Computed values

A-type Y2O3 in P-3m1, +3% shear strain between [11-20] and [0001] / PBEsol / energy difference ΔE with respect to the unstrained lattice 3.261 meV per atom / shear stress component 2.625 GPa
bct Sn in I4/mmm, ε<sub>biax</sub> = +2.4% in the (110) plane, all other strains zero / LDA (remark: doubtful) / energy difference ΔE with respect to the unstrained lattice 10.99 meV per atom